Computed values

compound	symmetry	system	theory	remark	result
zinc-blende InP	F4̄3m, #216	gallium on the phosphorus site, μ_tot(q = +1) = 3 μB, μ_tot(q = 0) = 2 μB	HSE06	the same atoms are lower as another defect; the spin is unsure	mass-weighted atomic displacement between the relaxed +1 and 0 charge states 3.28 amu^½ Å; maximum displacement of any atom between the q = +1 and q = 0 geometries 0.13 Å
monoclinic HfO₂	P2₁/c, #14	complex of fluorine on the oxygen site and an oxygen vacancy defect, O sites: CN = 4 to Hf, d_avg = 2.20 Å, and CN = 3 to Hf, d_avg = 2.08 Å, M = 0 μB (q = -1), 1 μB (q = -2)	HISS	-	mass-weighted atomic displacement between the relaxed -1 and -2 charge states 2.65 amu^½ Å; maximum displacement of any atom between the q = -1 and q = -2 geometries 0.17 Å
beta-Si₃N₄	-	rhodium at an interstitial site, μ_tot(q = +1) = 2 μB, μ_tot(q = 0) = 1 μB	r2SCAN	-	mass-weighted atomic displacement between the relaxed +1 and 0 charge states 3.94 amu^½ Å; maximum displacement of any atom between the q = +1 and q = 0 geometries 0.36 Å
diamond cubic Si	Fd3̄m, #227	substitutional yttrium, μ_tot(q = +1) = 0 μB, μ_tot(q = 0) = 1 μB	HSE06	-	mass-weighted atomic displacement between the relaxed +1 and 0 charge states 5.66 amu^½ Å; maximum displacement of any atom between the q = +1 and q = 0 geometries 0.46 Å
beta-Ga2O3	C2/m	interstitial C, net spin 1 μB at charge -1 and 0 μB at charge -2	HSE06	-	mass-weighted atomic displacement between the relaxed -1 and -2 charge states 2.00 amu^½ Å; maximum displacement of any atom between the q = -1 and q = -2 geometries 0.13 Å
4H-SiC	P63mc	interstitial B, net spin 1 μB at charge 0 and 0 μB at charge -1	r2SCAN	one charge is never the lowest (negative U)	mass-weighted atomic displacement between the relaxed 0 and -1 charge states 2.01 amu^½ Å; maximum displacement of any atom between the q = 0 and q = -1 geometries 0.34 Å
alpha-quartz SiO₂	-	copper at an interstitial site, total magnetic moment 1 μB for q = 0 and 0 μB for q = -1, metastable configuration at q = 0	r2SCAN	one charge is never the lowest (negative U)	mass-weighted atomic displacement between the relaxed 0 and -1 charge states 4.07 amu^½ Å; maximum displacement of any atom between the q = 0 and q = -1 geometries 0.35 Å
zinc-blende SiGe	F-43m	interstitial vanadium (V, which isn't a vacancy), an ordered alloy, net spin 4 μB at charge +1 and 3 μB at charge 0, in a metastable form at charge 0	r2SCAN	a lower electronic state was found	mass-weighted atomic displacement between the relaxed +1 and 0 charge states 1.14 amu^½ Å; maximum displacement of any atom between the q = +1 and q = 0 geometries 0.06 Å
alpha-Al₂O₃	-	iron on the aluminum site, μ_tot(q = +2) = 3 μB, μ_tot(q = +1) = 2 μB	HISS	-	mass-weighted atomic displacement between the relaxed +2 and +1 charge states 0.91 amu^½ Å; maximum displacement of any atom between the q = +2 and q = +1 geometries 0.08 Å
baddeleyite (ZrO₂)	-	chromium on the zirconium site, μ_tot(q = +1) = 1 μB, μ_tot(q = 0) = 2 μB	r2SCAN	-	mass-weighted atomic displacement between the relaxed +1 and 0 charge states 2.40 amu^½ Å; maximum displacement of any atom between the q = +1 and q = 0 geometries 0.21 Å
InGaZnO₄	P2/m, #10	sulfur on the oxygen site, with an ordered cation distribution, O site with local environment 1 Ga + 3 In, mean neighbour distance 2.15 Å, net spin moment 0 μB when the charge is +6 and 1 μB when it is +5, in a metastable geometry when it is +6	r2SCAN	it has rearranged away from the named sites; the same atoms are lower as another defect; one charge is never the lowest (negative U); an unsure charge correction	mass-weighted atomic displacement between the relaxed +6 and +5 charge states 5.41 amu^½ Å; maximum displacement of any atom between the q = +6 and q = +5 geometries 0.43 Å
cubic diamond (C)	-	substitutional gallium, μ_tot(q = 0) = 1 μB, μ_tot(q = -1) = 0 μB	r2SCAN	-	mass-weighted atomic displacement between the relaxed 0 and -1 charge states 0.46 amu^½ Å; maximum displacement of any atom between the q = 0 and q = -1 geometries 0.04 Å
interstitial H near the interface of Si4O5N2 on Si(001)	-	2.5 Å into the Si from interface 2, bonded to 2 Si at charge +1, bonded to 1 Si at charge -1	HSE06	one site in one model; its depth differs with its charge; this method missed its lab check; includes rebonding	ΔQ between the relaxed geometries of charge states +1 and -1 5.8 amu^½ Å
Si₂N₂O	Cmc2₁, #36	silicon vacancy defect, total magnetic moment 1 μB for q = -1 and 0 μB for q = -2, metastable configuration at q = -2	DD-r²SCAN	one charge is never the lowest (negative U)	mass-weighted atomic displacement between the relaxed -1 and -2 charge states 1.32 amu^½ Å; maximum displacement of any atom between the q = -1 and q = -2 geometries 0.13 Å
wurtzite GaN	P63mc	vacancy of N, net spin 0 μB at charge +3 and 1 μB at charge +2	r2SCAN	one charge is never the lowest (negative U); one charge would lose its carrier to a band	mass-weighted atomic displacement between the relaxed +3 and +2 charge states 3.77 amu^½ Å; maximum displacement of any atom between the q = +3 and q = +2 geometries 0.22 Å
hexagonal La2O3	P-3m1	vacancy of O, on the O site with 4 La neighbours at a mean 2.39 Å, net spin 1 μB at charge -1 and 2 μB at charge -2, in a metastable form at charge -1	r2SCAN	one charge is never the lowest (negative U); the spin is unsure	mass-weighted atomic displacement between the relaxed -1 and -2 charge states 2.57 amu^½ Å; maximum displacement of any atom between the q = -1 and q = -2 geometries 0.17 Å
wurtzite AlN	P63mc	Be on Al's site next to a vacancy of Al, net spin 1 μB at charge +1 and 0 μB at charge 0, in a metastable form at charge +1	HSE06	the same atoms are lower as another defect; may be a broken-symmetry spin state; the spin is unsure	mass-weighted atomic displacement between the relaxed +1 and 0 charge states 1.90 amu^½ Å; maximum displacement of any atom between the q = +1 and q = 0 geometries 0.42 Å
ordered Hf₀.₅Zr₀.₅O₂	Pc, #7	platinum on the hafnium site, total magnetic moment 0 μB for q = -2 and 1 μB for q = -3, metastable configuration at q = -3	r2SCAN	one charge is never the lowest (negative U)	mass-weighted atomic displacement between the relaxed -2 and -3 charge states 2.35 amu^½ Å; maximum displacement of any atom between the q = -2 and q = -3 geometries 0.26 Å
an O vacancy near the interface of amorphous Al2O3 on amorphous InGaZn4O7	-	3.9 Å into the amorphous Al2O3 from interface 2, at a site bonded to 4 Al	HSE06	one site in one model; one charge is only metastable; a nearby site is lower; a lower state of another sort isn't counted; a lower structure may be missing; this method missed its lab check; includes rebonding	ΔQ between the relaxed geometries of charge states +2 and 0 12.9 amu^½ Å